With mBJ, we obtain for Al₄As₃Sb (space group #160) a direction-averaged hole mass m_h (harmonic mean) of 0.312 m0.
Calculations on the magnesium lead tin sulfide Mg₂PbSnS₄ (space group #10) with r2SCAN yield a direction-averaged hole mass m_h (harmonic mean) of 0.342 m0.
Calculations on the tin zirconium fluoride Sn₂ZrF₈ (space group #12) with optB88-vdW yield a direction-averaged hole mass m_h (harmonic mean) of 1.067 m0.
Calculations on CdSn₂I₃Br₃ (space group #8) with r2SCAN+rVV10 yield a direction-averaged hole mass m_h (harmonic mean) of 0.746 m0 and a maximum zone-centre vibrational frequency of the computational cell of 147.9 cm^-1.
With BEEF-vdW, we obtain for Cd₃ZnSTe₃ (space group #156) (remark: doubtful: the gap is so narrow that the bands may be inverted) a direction-averaged hole mass m_h (harmonic mean) of 0.139 m0.
Calculations on LiTaIrAl intermetallic (space group #216) with MVS yield a direction-averaged hole mass m_h (harmonic mean) of 0.340 m0.
With r2SCAN, we obtain for MgLaCuP2 (space group P3m1) a direction-averaged hole mass m_h (harmonic mean) of 0.421 m0.
Calculations on Ba2SnS3 (space group C2/c) with PBEsol yield a direction-averaged hole mass m_h (harmonic mean) of 0.709 m0 and a maximum zone-centre vibrational frequency of the computational cell of 222.6 cm^-1.